Computed values

According to r2SCAN+U, by a search for non-collinear orders, CaMn8O16 (Pc, no. 7) has a net magnetisation with non-collinear spins allowed of 0.00 μB per formula unit.

According to r2SCAN+U, by a search for non-collinear orders, Ca2Cu5CoO8 (P-4m2) has a net magnetisation with non-collinear spins allowed of 0.00 μB per formula unit.

According to r2SCAN+U, by a search for non-collinear orders, Fe4Mg3MnMo4O16 (C2/m, no. 12) has a net magnetisation with non-collinear spins allowed of 8.94 μB per formula unit.

According to r2SCAN, by a search for non-collinear orders, hexagonal FeO3Y (P6_3cm, no. 185) has a net magnetisation with non-collinear spins allowed of 0.00 μB per formula unit.

At the r2SCAN+U, by a search for non-collinear orders level, FeO2Rb (P2_1, no. 4) shows a net magnetisation with non-collinear spins allowed of 0.00 μB per formula unit.

According to r2SCAN+U, by a search for non-collinear orders, Cu15Fe3Sc15GaAlTiO38N (P3) has a net magnetisation with non-collinear spins allowed of 0.00 μB per formula unit.

According to r2SCAN+U, by a search for non-collinear orders, LaMo2O6 (P2_1, no. 4) has a net magnetisation with non-collinear spins allowed of 0.00 μB per formula unit.

At the r2SCAN+U+rVV10, by a search for non-collinear orders level, NaCu2MnTc4O12 (Immm) shows a net magnetisation with non-collinear spins allowed of 3.54 μB per formula unit.